Computed values

PBEsol at r²SCAN's lattice run on GaAs, oxygen on the arsenic site neighboring antisite arsenic on the gallium sublattice, charge -1, Cs symmetry, local vibrational mode: the highest of 2, an asymmetric Ga-O-Ga stretch (remark: may depend on the cell's size and k-points) finished: harm. freq. = 533 cm^-1
harmonic transition-state theory on rev-vdW-DF2 run on CH₃CCH(ads) → CH₂CCH(ads) + H(ads) on Si-terminated TaSi₂(10-12) (remark: this method missed its lab check on barriers; the surface itself rearranges) finished: log10 of the reverse rate constant in s⁻¹ at 300 °C, per site at unit coverages = 8.7
hybrid DFT (HSE06) run on monoclinic HfO₂ (P2₁/c), sulfur on the oxygen site, charge +1, spin 1/2, on the O site with 3 Hf at a mean 2.08 Å, about C1 symmetry, nucleus: O with 3 Hf at 2.07 to 2.14 Å, 2.58 Å from the atom with the most spin (remark: this charge is never the stable one) finished: oxygen-17 hyperfine interaction tensor eigenvalue closest to zero = -1.23 MHz, intermediate-magnitude principal value of the ¹⁷O hyperfine tensor = -1.44 MHz, ¹⁷O HFC principal value Aii (greatest in magnitude) = -14.5 MHz, core-polarization contribution to the ¹⁷O isotropic hyperfine coupling constant = 3.40 MHz
rev-vdW-DF2 run on Al on Ga's site in free-standing monolayer GaTe (remark: not checked against measurements) finished: formation energy when neutral (from fcc Al and solid Ga) = -0.18 eV
harmonic transition-state theory on r²SCAN+rVV10//rev-vdW-DF2 run on the reaction Al(CH3CH(CH2)CH3)3* → Al(CH3CH(CH2)CH3)2* + CH3CH(CH2)CH3* on Al/Ni-terminated NiAl(110) precovered with 3.0 (Cp) per nm², 1.64 nm² cell (remark: the same calculation in rev-vdW-DF2 missed its lab check on clean surfaces' barriers; the barrier may be too high, as the path starts above the reactants' lowest state; the saddle has no imaginary mode on a rigid slab; may be too fast, as any rise to the separated fragments isn't counted) finished: log₁₀ of the reaction probability per gas-surface collision at 300 °C, without blocking by the layer = -14.9
PBE0-D3(BJ)//ωB97X-D3(BJ) run on loss of H⁻ from MgH(OH) on gas-phase electron attachment to leave neutral Mg(OH) (remark: not checked against measurements) finished: thermochemical reaction threshold ΔE(0 K) = 2.20 eV
DFT (r2SCAN) run on melt-quenched amorphous InGaZnO₄ (quench rate 270 K/ps), Ga atom (neighbours O at 1.81, 1.87 and 1.88 Å; H at 1.62 Å; nearest metal Zn at 2.83 Å; 1.62 Å from the defect) at an O vacancy holding one H (charge 0; as H on metal; the missing O was bonded to 2 In and 1 Ga; nearest metals Ga at 1.7 Å, In at 2.3 Å, In at 3.3 Å, Ga at 3.5 Å and Zn at 3.7 Å) (remark: not checked against measurements; a learned potential made the glass; this method's Ga and In couplings were 30 to 70% too small in two measured radicals; the isotropic part lacks core polarization; this form is never the stable one in HSE06) finished: ⁶⁹Ga isotropic hyperfine coupling constant = 56.9 MHz, principal ⁶⁹Ga hyperfine coupling constant of smallest magnitude = 53.8 MHz, ⁶⁹Ga hyperfine principal value (intermediate in magnitude) = 54.2 MHz, largest-magnitude ⁶⁹Ga A-tensor principal component = 62.9 MHz
r²SCAN+rVV10 run on polar o-phase (Pca21) HfO₂ (111) layer between two grounded Cu (111) contacts, 6 cation planes thick, fcc Cu strained to fit the film, abrupt single-domain model, polarization counted from cubic fluorite, at the interface that the polarization points toward (remark: not checked against measurements; the electrode is strained by up to 6.2%; an electrode reconstructed) finished: area-normalised count of contacts from film oxygen to electrode copper = 6.7 per nm², smallest interatomic separation between film-side O and electrode-side Cu = 2.05 angstrom, ⟨d⟩ of O(film)–Cu(electrode) contacts = 2.08 angstrom, area-normalised count of contacts from film hafnium to electrode copper = 31.2 per nm², smallest interatomic separation between film-side Hf and electrode-side Cu = 2.79 angstrom, ⟨d⟩ of Hf(film)–Cu(electrode) contacts = 3.24 angstrom